Calculated properties

gaseous WCpH⁺, quartet, cation of: (cyclopentadienyl)hydridotungsten; ωB97X-D3(BJ); ZPVE: 2.472 eV